Calculated properties

formula  symmetry  case  theory  lowest optical phonon frequency at Γ (imaginary shown as negative) [1/cm]
CdZnTe2  R3m  -0.75% biaxial strain in the (0001) plane  bond-order (force field)  61.85
ZrCrN2  P4/mmm  -  PET-OMat-S (machine-learned potential)  131.5
molybdenum diselenide  -  two-dimensional crystal  MACE-MPA-0+D3(BJ) (machine-learned potential)  154.1
defect chalcopyrite cadmium indium telluride  -  -0.8% axial strain in the [001] direction  DFT (PBEsol)  45.24
R8 Si  R-3  +0.5% uniaxial strain along [0001]  Stillinger-Weber (force field)  116.9
perovskite potassium magnesium hydride  -  +0.75% biaxial strain parallel to (001)  DFT (PBE)  179.0
WMoSe4  -  two-dimensional crystal, both in-plane lattice constants changed by +2%  DFT (PBEsol)  96.76
WSeTe  P-3m1, #164  -  DFT-LDA  27.35
TiSi3Ge4  P-43m, #215  -  PET-OMat-S (machine-learned potential)  80.03
In2AsSb  P3m1  -  WC  31.81
IrAgCuAl9  P4mm, #99  -  MACE-MPA-0 (machine-learned potential)  25.34
rock-salt calcium telluride  -  -2% axial strain in the [001] direction  PET-MAD-S 1.6 (machine-learned potential)  152.1